Computed values

compound  case  theory  remark  initial-state Ga 1s binding-energy shift (relative to its element's mean in the defect-free film) [eV]  initial-state Ga 1s binding-energy shift (relative to the same atom without the defect) [eV]
a-InGaZnO₄  Ga atom (bonded to 4 O; 3.60 Å from the defect) at interstitial H (charge +1; as a hydroxyl; nearest metals Zn at 2.4 Å, Ga at 2.5 Å, In at 2.8 Å, In at 2.9 Å and Zn at 2.9 Å)  DFT-r2SCAN  not checked against measurements; a learned potential made the glass; includes a lasting rearrangement of the glass; without the cell's charged background, about 0.2 eV higher per unit of positive charge; with the core hole its sign may differ  0.14  0.05